DFT results

crystal & space group & case & method & remark & result \\
\hline
Cl substituting for Si at the coincidence interface of tetragonal WSi$_2$(110) with N-terminated TiN(111) & - & most energetically favourable site, 1 impurity atom per 0.71 nm², cell matching 4:9, misorientation 0.2°, strain on TiN 1.2%/0.4% & r²SCAN & an idealized interface, with no sites tried inside the TiN & shortest Cl-W distance from the solute 2.55 Å; shortest Cl-Si distance from the solute 2.57 Å; shortest Cl-N distance from the solute 2.93 Å; Bader charge of solute Cl -0.59 e; atomic volume of the Cl solute (Voronoi) 19.3 Å³ \\
IGZO & R3m & Be replacing Ga & HSE & not checked against measurements & lowest stable net charge -1 e \\
BPSG with an atomic ratio B:P:Si = 3:2:14 (modeled as Si$_{28}$B$_6$P$_4$O$_{75}$) & - & reaction B-O + H2 → B-H + H-O of one molecule with one B-O bond, at one B–O–Si linkage of 149° chosen for a low-energy product, scissile bond 1.36 Å, 3 O around the attacked B, 1 B and 1 Si around the leaving O & PBE0-D3(BJ) on r²SCAN+rVV10 geometries & not checked against measurements; the glass is a bond-switching model & ΔE(free molecule + empty glass → pre-reaction complex) -0.11 eV \\
elementary step star-C4(ads) → CCC(ads) + C(ads) on the Al termination of Al$_3$Ti(110) & - & star-C4: three bare carbon atoms around a fourth & optB88-vdW//rev-vdW-DF2 & not checked against measurements & reaction energy for separately adsorbed reactants and products -1.02 eV \\
gas-phase ion-pair formation e⁻ + Et2S → CH3CHSCH2CH3⁺ + H⁻ + e⁻ & - & parent molecule: diethyl sulfide & r²SCAN-D4//ωB97X-D3(BJ) & not checked against measurements & thermodynamic energy threshold E$_{thr}$ at 0 K 9.37 eV \\
the aqueous cleavage of the Si-N bond of SiF3-N(SiH3)2 (a cluster model of silicon nitride) by HF with H3O⁺ & - & 3 further explicit waters, etchant at 1 mol/L, its parts already together, an alternative to the lowest path found, associative path & ωB97M-V/C-PCM//B3LYP-D4 & this method missed its lab check; ωB97M-V's Si-N barriers are far below those from measured etch rates & Gibbs free energy of activation ΔG‡ at 25 °C for the greatest climb from the reactants or any previously reached minimum 63.2 kJ mol⁻¹ \\
Al(N(CH3)2)(EtCp) adsorbed on Al-terminated RuAl(100) & - & - & r²SCAN+rVV10//rev-vdW-DF2 & the same calculation in rev-vdW-DF2 missed its lab check & formation energy ΔE$_f$ with respect to solid aluminum and gaseous CH$_4$, NH$_3$ and H$_2$ 7.92 eV \\
the reaction Ni(tmeda)(CH3)Cl* + H* → Ni(tmeda)Cl* + CH4* on Al/Ni-terminated NiAl(110) & - & tmeda: tetramethylethylenediamine & harmonic transition-state theory on RPBE//rev-vdW-DF2 & a bond is so stretched that an adsorbate may be little more than its pieces; a lower minimum lies just before the saddle & log10 of the forward rate coefficient in s⁻¹ per surface site at 200 °C, for unit coverages of the reactants 10.3; log10 of the forward rate coefficient in s⁻¹ per surface site at 300 °C, for unit coverages of the reactants 10.7; log10 of the forward rate coefficient in s⁻¹ per surface site at 400 °C, for unit coverages of the reactants 11.0 \\
Ba interstitial in hydrogenated amorphous silicon nitride (a-SiN:H, 20 at.% H) & - & ε$_F$ = E$_g$/2, referenced to the VBM & PBEsol on r²SCAN geometries & not checked against measurements; the glass is a bond-switching model; no lower charge was tried & stable charge state q 0.00 e \\
gas-phase reaction Al(C2H5)F2 → AlF2 + C2H5 & - & - & a collision-limit estimate on CCSD(T)//PBE0-D3(BJ) with Lindemann falloff & not checked against measurements & log10 of the upper limit to the rate constant in s⁻¹ at 300 °C in 100 Pa of N$_2$ -10.9 \\
gold cluster containing 4 atoms, supported on rhodium(111) & - & most stable cluster geometry obtained, surface reaction not included & GGA-PBEsol & the same calculation in r2SCAN+rVV10 missed its lab check; a larger cell may hold a lower, longer shape & binding energy per atom relative to isolated adatoms (positive = bound) 0.23 eV; single-atom removal energy, referenced to an isolated adatom on the surface 0.36 eV; formation energy per metal atom (reference: bulk metal) 0.12 eV; binding energy per atom relative to free atoms (positive = bound) 3.61 eV; energy cost of dividing into two surface-bound clusters with 2 and 2 atoms 0.52 eV \\
bare Co(0001) slab & - & tricarbonyl(trimethylenemethane)ruthenium adsorbed on a full inhibitor layer of acetylacetone (enol) (bound by Hacac → C5H7O2* + ½ H2; 2.7 per nm²), less one molecule per cell,, 1.47 nm² supercell, gas pressure 10 Pa & transition-state theory on optB88-vdW//r²SCAN+rVV10 & not checked against measurements; the inhibitors move aside, over an unknown barrier; with estimated vibrations & lg θ$_{eq}$ for molecular adsorption at 250 °C, with no reactions considered 0.0 \\